Simulation summary

hybrid DFT (HSE06) gives a Si substitutional on Mo in α-molybdenum ditelluride a most positive thermodynamically stable charge state of 1 e.